| formula | space group | system | theory | relaxed interlayer distance between layers 1 and 2 from the top [Å] | relaxed interlayer distance between layers 2 and 3 from the top [Å] | relaxed interlayer distance between layers 3 and 4 from the top [Å] |
|---|---|---|---|---|---|---|
| MoP | P-6m2 | isolated 0.84 nm thick (10-10) slab, 6-atomic-layer slab, asymmetrically terminated, topmost layer P | r2SCAN | 1.019 | 1.836 | 0.964 |
| CoAl | Pm-3m | isolated 2.96 nm thick (100) slab, 21 atomic planes, top and bottom surfaces terminated by aluminum | PBEsol | 1.312 | 1.481 | 1.429 |
| Al₃Sc | Pm-3m | isolated 1.18 nm thick (111) slab, 5 atomic planes, ordered array of 3.5 N adatoms per nm² on the upper surface | r2SCAN | 2.525 | 2.381 | 2.391 |
| Mo | Im-3m | free-standing 2.23 nm thick (110) film, 10 atomic layers | r2SCAN | 2.121 | 2.245 | 2.234 |
| NiAl | Pm-3m | free-standing 1.07 nm thick (111) film, 13 atomic layers, both faces Al-terminated, with 7.1 F atoms/nm² adsorbed in an ordered layer on the top face | r2SCAN | 1.088 | 0.473 | 0.957 |
| Cu | Fm-3m | free-standing 0.89 nm thick (100) film, 5 atomic layers | r2SCAN | 1.739 | 1.803 | 1.803 |
| W | Im-3m | isolated 1.19 nm thick (111) slab, number of atomic layers N = 13 | r2SCAN | 0.729 | 0.714 | 1.046 |
| Al | Fm-3m | free-standing 0.8 nm thick (100) film, 4 atomic layers | r2SCAN | 2.047 | 2.068 | 2.047 |